{"formula": "BaLaS2F", "sg": "P4/nmm, tetragonal", "case": "(1 0 0) facet, 6.3 Å thick film", "xc": "DFT-r2SCAN", "ionization energy [eV]": 4.22}
{"formula": "NaLuPo2", "sg": "R-3m, rhombohedral", "case": "(11-20) facet, 8.8 Å thick film", "xc": "DFT-HSE06", "ionization energy [eV]": 5.05}
{"formula": "CdGePAs", "sg": "Cc", "case": "(010) surface, 16.5 Å film", "xc": "N12", "ionization energy [eV]": 4.88}
{"formula": "BaOsF6", "sg": "R-3, rhombohedral", "case": "(11-20) facet, 11.2 Å thick film", "xc": "r²SCAN+D3(BJ)-ATM", "ionization energy [eV]": 5.55}
{"formula": "RbGaSbH", "sg": "P3m1, trigonal", "case": "(11-20) facet, 6.5 Å thick film", "xc": "HISS", "ionization energy [eV]": 4.24}
{"formula": "rutile MgF2", "sg": "P42/mnm", "case": "(110) surface, 13.1 Å film", "xc": "TM", "ionization energy [eV]": 8.95}
{"formula": "InBNP", "sg": "Cm", "case": "(010) surface, 4.5 Å film", "xc": "DFT-PBEsol", "ionization energy [eV]": 4.76}
{"formula": "PbSn5Se6", "sg": "C2/m", "case": "(010) surface, 12.7 Å film", "xc": "DFT-PBEsol", "ionization energy [eV]": 4.62}
{"formula": "ordered BeHg0.5Zn1.5S3", "sg": "C2, monoclinic", "case": "(1 0 0) facet, 11.1 Å thick film", "xc": "DFT-HSE06", "ionization energy [eV]": 6.69}
{"formula": "Ag2PdSnF8", "sg": "P-1", "case": "(110) surface, 7.5 Å film", "xc": "DFT-PBEsol", "ionization energy [eV]": 6.66}
{"formula": "Sr2CN2F2", "sg": "P-3m1, trigonal", "case": "(11-20) facet, 10.0 Å thick film", "xc": "r²SCAN+D4", "ionization energy [eV]": 4.06}
{"formula": "Rb2AgNbSe4", "sg": "Fddd", "case": "(100) surface, 6.0 Å film", "xc": "DFT-r2SCAN", "ionization energy [eV]": 4.08}